Computed values

compound & case & method & remark & transition level above valence band of bixbyite In2O3 (+3/+2) [eV] \\
\hline
O vacancy decorated with 2 H atoms close to the a-Al$_{2}$O$_{3}$/bixbyite-In$_{2}$O$_{3}$(001) interface & 0.0 Å into the bixbyite In2O3 from interface 1 & HISS & one site in one model; a metastable level in HSE06; the passivant doesn't stay bonded at the defect; its depth differs with its charge; the same calculation in HSE06 missed its lab check & 1.06 \\